DFT results

Task: estimate the HSE12s result for Na_Ca in Ga4Zn3PtCa2 (space group No. 115) (1/8 substitution).
Answer: mean density of states in a window of roughly ±0.4 eV centred on E_F 0.334 states/eV per atom

Q: What does PBEsol give for V_B^0 (site 5 of 5) in Ga2B5P6Sb (space group No. 160) (42-atom simulation cell) (remark: doubtful: a label or description may not fit the structure that was computed)?
A: The mean density of states in a window of roughly ±0.4 eV centred on E_F is 0.119 states/eV per atom.

Q: What does vdW-DF2 give for Re_Nb (12-fold site) in Nb5Te4 (space group No. 87) (1/25 substitution)?
A: The mean density of states in a window of roughly ±0.4 eV centred on E_F is 0.553 states/eV per atom.

Task: estimate the rev-vdW-DF2 result for V_Ba^0 in ZrBaP2 (space group No. 166) (28-atom simulation cell).
Answer: mean density of states in a window of roughly ±0.4 eV centred on E_F 0.368 states/eV per atom

Q: What does r2SCAN+rVV10 give for S_B in hP6-WB2 (1/16 substitution)?
A: The mean density of states in a window of roughly ±0.4 eV centred on E_F is 0.232 states/eV per atom.

Task: estimate the r2SCAN-L result for Ir_Ag (site 2 of 2) in 4H hexagonal Ag (1/36 substitution) (remark: doubtful: the k-mesh, or the interpolation on it, may be too coarse).
Answer: mean density of states in a window of roughly ±0.4 eV centred on E_F 0.317 states/eV per atom

Task: estimate the r2SCAN result for Pb_Al (next to 1 N) in Al2In3N4As (space group No. 8) (1/6 substitution).
Answer: mean density of states in a window of roughly ±0.4 eV centred on E_F 0.106 states/eV per atom

Q: What does r2SCAN+SOC give for BiMg2O4 (space group No. 141)?
A: The mean density of states in a window of roughly ±0.4 eV centred on E_F is 0.278 states/eV per atom.